First-principles data

trigonal Ga3PAsSb(11-20) surface [P3m1], 6.1 Å film by PET-OMat-S (machine-learned potential) => surface energy γ 0.5 J m⁻²
trigonal TaMoSe3Te [P3m1], neutral Mo antisite on the Se site (site 2 of 3), 24-atom cell, from the pure elements by r2SCAN (remark: doubtful: it includes the strain energy of another functional's geometry) => formation energy E_f 3.6 eV
MnP-type MoAs [Pnma] by PW91 (remark: doubtful: it includes the strain energy of another functional's geometry) => heat of formation -0.2 eV per atom
SnGeC2, sheet by HSE06 => ionisation energy 5.1 eV
monoclinic WNbSi4 [C2/m], neutral W antisite on the Nb site, 36-atom cell, from the pure elements by PBE => formation energy E_f 0.4 eV
ZrTiN2 [P3m1], neutral N interstitial, 36-atom cell, from the pure elements by PET-OMat-S (machine-learned potential) => formation energy E_f 2.8 eV
monoclinic GeSi2N4 [Pm], neutral N vacancy (site 6 of 8), 28-atom cell, from the pure elements by PET-OMat-S+D3(BJ) (machine-learned potential) => formation energy E_f 5.3 eV
monoclinic HfTiO4 [P21] by PBE => computed Eg^dir 2.550 eV
orthorhombic Sb2SSeI2 [Pmn21], neutral interstitial S, 24-atom cell, from the pure elements by r2SCAN+D4 (remark: doubtful: it includes the strain energy of another functional's geometry) => formation energy E_f 1.4 eV
Mo3S4Se2, As incorporated on the S sublattice (site 4 of 4) in a sheet, 1 in 12 by r2SCAN+D3(BJ)-ATM (remark: doubtful) => E_vac − EF 6.0 eV
rocksalt BaS(110) surface, 13.3 Å film by PBE0@PBE => computed Eg^dir 3.613 eV; vs measured: bulk BaS (NaCl structure, Fm-3m): smallest direct gap 3.94 eV (2 K, at X)
L12 HfRh3(111) surface, 6.8 Å film by PBE => average nearest-neighbour interatomic distance 2.730 angstrom, slab thickness between the outermost nuclei 4.434 angstrom, shortest nearest-neighbor distance 2.717 angstrom